- MgZr2N (space group R3m), neutral Mg vacancy, 28-atom cell, from the pure elements: SevenNet-l3i5 (machine-learned potential) formation energy 1.17 eV